DFT results

Task: estimate the PBEsol ΔSCF on r2SCAN+rVV10 geometries result for a surface Pd atom (bonded to 9 Pd, and to O of the adsorbate; 0.1 Å above the adsorbate-free surface's top heavy atom) beside intact adsorbed MoO2Cl2 on pristine Pd(111) (surface concentration Γ = 0.95 nm⁻²) (remark: its lab check passed, but had no case like this; at best metastable, as a reacted form is lower).
Answer: Pd 3d5/2 binding energy (referenced to the Fermi level, calibrated to one measured line) 334.99 eV and Pd 3d5/2 CLS relative to the substrate component -0.10 eV